1. Ga2Se2Te, two-dimensional (2D) nanosheet, in the unit cell of Sb2Se2Te: DFT-LDA (remark: doubtful) vacuum work function 5.7 eV
2. rhombohedral ThB2C (R-3m): DFT (PBEsol) density of electronic states g(E) within roughly 0.4 eV on either side of the Fermi level 0.243 states/eV per atom, G_Hill 129.5 GPa, polycrystalline Young's modulus (Hill) 317.1 GPa, elastic modulus C11 421.5 GPa, elastic modulus C12 66.90 GPa, elastic modulus C13 101.0 GPa
3. monoclinic W2MoGe2Si4 (Cm), -3% strain applied along the [010] axis: DFT (PBEsol) computed bandgap 0.0 eV
4. monoclinic Bi3Sb (Pm), +1.5% strain applied along the [001] axis: MACE-MPA-0 (machine-learned potential) E_strained − E_unstrained 1.017 meV/atom, longitudinal stress in uniaxial tension (+) or compression (−) 0.593 GPa
5. Si5CGe4 (R3m), +3% biaxial strain in the (0001) plane, other dimensions held: r2SCAN+SOC density of electronic states g(E) within roughly 0.2 eV on either side of the Fermi level 0.060 states/eV per atom
6. BO2N, two-dimensional (2D) nanosheet, in-plane uniaxial ε = +1%, ⊥ shortest lattice translation: DFT-LDA (remark: doubtful) ionization potential (IP) 7.8 eV
7. tetragonal Sc6GaAlC2 (P4/mmm): PET-OMat-S (machine-learned potential) G_Hill 81.42 GPa, polycrystalline Young's modulus (Hill) 191.3 GPa, elastic modulus C11 213.2 GPa, elastic modulus C12 40.23 GPa, elastic modulus C13 40.17 GPa, elastic modulus C33 214.1 GPa
8. quaternary Heusler VMnCoAl (F-43m): SevenNet-0 (machine-learned potential) (remark: without LO-TO splitting) top zone-centre optical mode 288 cm⁻¹
9. thortveitite-type magnesium pyroarsenate, -1% biaxial strain parallel to (001): PBE0@PBE computed bandgap 5.7 eV
10. tetragonal SnSi4Ge5 (I-4): HSEsol computed direct band gap 1.761 eV
11. rhombohedral NaLiTaNbO6 (R3): MACE-MPA-0 (machine-learned potential) average volume per atom 12 Å^3/atom
12. NiAs-type chromium antimonide: DFT (PBE) unit cell dimension a 4.021 Å, cell parameter along the c axis 5.882 Å, calculated density 7.005 g/cm³, mean nearest-neighbour distance 2.748 Å, minimum distance from Cr to its nearest neighbors 2.748 Å, maximum first-shell Cr–neighbour separation r_max 2.941 Å; vs lab value: a = 4.11 Å (NiAs type), density = 7.11 g/cm³
13. tetragonal Ba2TiFeO6 (P4/mmm), in the unit cell of Sr2TiFeO6: DFT (PBEsol) computed bandgap 0.0 eV
14. tetragonal YPdAlO4 (I4mm): DFT (PBE) calculated density 5.311 g/cm³, mean nearest-neighbour distance 2.013 Å, unit cell dimension a 3.858 Å, cell parameter along the c axis 12.03 Å, average distance from the Al site to its 4 nearest neighbors 1.941 Å
15. cubic antiperovskite Ca3SbN: DFT (PBE) lowest ω_opt(Γ) (< 0 if imaginary) 105.6 cm⁻¹
16. Na2Li3F5 (I4/mmm): DFT (PBE) electron effective mass 0.75 m₀